We ran RPBE on a normal Si-Si bond near the interface between nitrided SiO2 and Si(001) (1.2 Å into the Si from interface 1, total charge 0, reaction: Si-Si + HCl → Si-Cl + H-Si) (remark: one path at one site in one model; not checked against measurements) and found that its E_IS − E(site⁰) − E(HCl, gas) is 0.28 eV and its formation energy of the final state from the neutral site and gas-phase HCl is 0.76 eV.